Simulation summary

When the reaction Ru(EtCp)* → Ru(cyclo[C(CHCH3)CHCHCHCH])* + H* on Ru(10-11) is calculated with harmonic transition-state theory on optB88-vdW//rev-vdW-DF2 (remark: the same calculation in rev-vdW-DF2 missed its lab check on barriers; an adsorbate's ring lies on the surface, and has nearly left its metal), the 300 °C reverse rate constant per site at unit coverages, log10(k/s⁻¹) is 4.7.
We ran harmonic transition-state theory on RPBE//rev-vdW-DF2 on the step SiCl3N(CH3)2* → N(CH3)2* + SiCl3* on the tetragonal polymorph of MoSi2, (110) facet, Mo/Si-terminated (remark: only an estimate, as no saddle converged) and found that its 300 °C reverse rate constant per site at unit coverages, log10(k/s⁻¹) is 2.7 and its log10 of the reaction probability per gas-surface collision at 300 °C is -12.7.
We ran harmonic transition-state theory on rev-vdW-DF2 on HCOOH(a) → HCO(a) + OH(a) on fluorine-precovered molybdenum (321) at 10.8 F nm⁻² (cell cross-section 1.11 nm^2) (remark: this method missed its lab check on clean surfaces' barriers; the layer rearranges into a higher form than its reference, and a lower one may exist) and found that its 300 °C reverse rate constant per site at unit coverages, log10(k/s⁻¹) is 0.6.
We ran harmonic transition-state theory on r2SCAN+rVV10//rev-vdW-DF2 on the reaction Al(EtCp)Cl2* → AlCl2* + (EtCp)* on Al-terminated NiAl(100) (remark: the same calculation in rev-vdW-DF2 missed its lab check on barriers) and found that its 300 °C reverse rate constant per site at unit coverages, log10(k/s⁻¹) is 8.8 and its log10 of the reaction probability per gas-surface collision at 300 °C is 0.0.